Calculated properties

Calculations on hexagonal GaPtHf (P-62c) with r2SCAN meta-GGA yield a net magnetization of 0.00 μB per atom.